{"compound": "a-In-W-O (In:W = 14:1) containing an H_i defect", "method": "DD-PBE0", "remark": "a learned potential made the glass; not checked against measurements; some of its traps are shallow in r2SCAN, and may ionise in a larger cell", "site-to-site spread (1σ) in the energy of an OH group next to two trapped electrons, referenced to the hydride, for charge state -1 [eV]": 0.36}
{"compound": "a-In-Si-O (In:Si = 14:1) containing an H_i defect", "method": "DD-PBE0", "remark": "a learned potential made the glass; not checked against measurements; some of its traps are shallow in r2SCAN, and may ionise in a larger cell", "site-to-site spread (1σ) in the energy of an OH group next to two trapped electrons, referenced to the hydride, for charge state -1 [eV]": 0.34}
{"compound": "interstitial H in amorphous In-W oxide (In:W = 5:1)", "method": "HSE06 hybrid DFT", "remark": "a learned potential made the glass; not checked against measurements", "site-to-site spread (1σ) in the energy of an OH group next to two trapped electrons, referenced to the hydride, for charge state -1 [eV]": 0.45}
{"compound": "a-Sn-Zn-O (Sn:Zn = 1:1) containing an H_i defect", "method": "HSE06 (relaxed in HSE06)", "remark": "a learned potential made the glass; not checked against measurements; some of its traps are shallow in r2SCAN, and may ionise in a larger cell", "site-to-site spread (1σ) in the energy of an OH group next to two trapped electrons, referenced to the hydride, for charge state -1 [eV]": 0.31}